Calculated properties

Crystal & Space group & Case & Method & Result \\
\hline
Ho3O2Se & P-3m1, trigonal & spin-orbit: if heavy & r2SCAN with the coupling to phonons & r2SCAN electronic specific heat coefficient γ, including any spin-orbit correction 8.80 mJ/(mol K²) \\
Nb2Ni3Ga & P63/mmc, hexagonal & (11-22) facet & r2SCAN meta-GGA & vacuum work function 4.43 eV \\
HgZnSn2As4 & I-4 & temperature: 300, mass of: Hg, mass: 112.4 & Boltzmann equation in r2SCAN+rVV10, with Hg's mass set to 112.4 & average frequency-normalised phonon broadening at room temperature from Boltzmann transport in r2SCAN with a modified mass for one element 1.80 %; share of κ_lat due to interband phonon tunnelling at room temperature (r2SCAN, Boltzmann equation, mass substitution on one element) 1.83 %; four-phonon scattering fraction for heat-carrying modes at room temperature from the Boltzmann transport equation with r2SCAN and an altered atomic mass for one element 23.6 %; phonon mean free path at 50% cumulative lattice thermal conductivity at room temperature (BTE, r2SCAN, one element's mass changed) 175.5 nm \\
Nb5SiB2 & I4/mcm, tetragonal & (001) facet & r2SCAN meta-GGA & vacuum work function 4.49 eV \\
K4CoMo3O12 & P-1, triclinic & - & r2SCAN+U & crystallographic density D_x 3.29 g cm⁻³; energy relative to the most stable decomposition products -1 meV/atom \\
Na2Pb(BO3)2 & R-3, rhombohedral & - & r2SCAN meta-GGA & B_0 83 GPa \\
La3Pd4Ge4 & Immm & - & phonons alone in r2SCAN, at 300 K & electronic mean free path ℓ at room temperature from r²SCAN, with any spin–orbit coupling correction included 2.6 nm; phonon-limited electrical resistivity at room temperature (r2SCAN, including any spin-orbit correction) 83.46 μΩ·cm \\
BiSbO5 & P212121, orthorhombic & temperature: 300, mass of: Bi, mass: 74.9 & Boltzmann equation in r2SCAN, with Bi's mass set to 74.9 & κ_l,avg (300 K, BTE, r2SCAN, mass of one element modified) 2.53 W/(m K); maximum directional κ_L at room temperature from the r2SCAN phonon Boltzmann transport equation with one element's mass modified 2.74 W/(m K); r2SCAN BTE phonon thermal conductivity κ_ph in the direction of poorest heat conduction at room temperature, with one element assigned a different mass 2.35 W/(m K); κ_lat anisotropy ratio (max/min) at room temperature from the r2SCAN phonon BTE with mass substitution on a single element 1.17; direction-averaged κ_L at room temperature without isotope scattering (r2SCAN phonon BTE, modified atomic mass for one element) 2.54 W/(m K); average frequency-normalised phonon broadening at room temperature from Boltzmann transport in r2SCAN with a modified mass for one element 2.20 % \\
AgCuCdSiS4 & I-4, tetragonal & - & r2SCAN meta-GGA & crystallographic density D_x 4.45 g cm⁻³; energy relative to the most stable decomposition products 11 meV/atom; E_coh 3.63 eV atom⁻¹ \\
KVO2(SO4)·H2O & P21/c, monoclinic & (010) facet & r2SCAN meta-GGA & surface energy γ 0.29 J/m² \\
KNiSbO4 & C2 & - & r2SCAN+U & formation enthalpy -1.69 eV atom⁻¹ \\
Mg2ZrSn & P4/nmm, tetragonal & - & r2SCAN meta-GGA & crystallographic density D_x 4.64 g cm⁻³; energy relative to the most stable decomposition products 172 meV/atom; E_coh 3.25 eV atom⁻¹; density of states at the Fermi energy 0.49 per eV per atom \\